Simulation summary

formula; space group; case; method; result
tetragonal barium dioxide; -; Gd substituting for Ba (Gd_Ba), 1 in 8; PBEsol; "a-axis length 3.791 Å; unit-cell parameter c 6.649 Å; mean dopant-site bond length (CN = 10) 2.569 Å; change in cell volume per atom -0.638 %"
As₄Ga₇P₃; R3; -; r2SCAN; "a-axis length 10.42 Å; unit-cell parameter c 9.651 Å"
spinel nickel orthogermanate; -; Sb substituting for Ni (Sb_Ni), 1 in 8; r2SCAN; "a-axis length 8.381 Å; mean dopant-site bond length (CN = 6) 2.240 Å; change in cell volume per atom 5.876 %"
Al₈CaSr₃; P3m1; -; r2SCAN; "a-axis length 5.819 Å; unit-cell parameter c 9.414 Å"
Cu₂GeLaSi; I4mm; In substituting for Si (In_Si), 1 in 5; r2SCAN; "a-axis length 4.226 Å; unit-cell parameter c 10.08 Å; mean dopant-site bond length (CN = 5) 2.642 Å; change in cell volume per atom 2.602 %"
MoSiZr; Fmmm; -; r2SCAN; "a-axis length 5.356 Å; lattice parameter b 5.359 Å; unit-cell parameter c 14.37 Å; mass density 6.934 g cm⁻³; mean nearest-neighbour (NN) spacing 2.696 Å; average bond length from Mo to its 8 closest atoms 2.674 Å"
NaSe₂ (disodium tetraselenide); I4̄2d; Sr substituting for Na (Sr_Na) (site 1 of 2), 1 in 16; r2SCAN; "a-axis length 10.33 Å; unit-cell parameter c 12.06 Å; mean dopant-site bond length (CN = 6) 3.132 Å; change in cell volume per atom 0.616 %"
As₃Ga₂In₄Sb₃; Pm; -; PBEsol; "a-axis length 7.546 Å; lattice parameter b 4.359 Å; unit-cell parameter c 10.71 Å"